HfPtS4 (P2/m) by HSE06 → calculated smallest direct gap 1.875 eV
LaPt$_{5}$ (P6/mmm), -3% biaxial strain in the (0001) plane by SevenNet-l3i5 (machine-learned potential) → strain energy per atom 33.18 meV/atom, mean in-plane stress σ$_{∥}$ (positive = tensile) -9.950 GPa
Al$_{2}$NP (P3m1) by PET-OMat-S (machine-learned potential) → cell volume per atom 15.3 Å³ per atom
FeCoB2 (P21/m), +3% uniaxial strain along [100] by r²SCAN+rVV10 (remark: doubtful) → DOS within ~0.2 eV of E$_{F}$ 0.434 states/eV per atom, DOS spin polarization near E$_{F}$ -43.69 %, maximum local spin moment 1.794 Bohr magnetons, strain energy per atom 5.910 meV/atom, σ (uniaxial, tension positive) 7.829 GPa